Computed values

Li2CdSiS4 in I-4
functional: DFT-LDA
remark: doubtful: it includes the strain energy of another functional's geometry
E_form: -1.06 eV/atom

BaCa2ScTi2O9 in P-3m1
functional: rMS-RPBEl
E_form: -2.86 eV/atom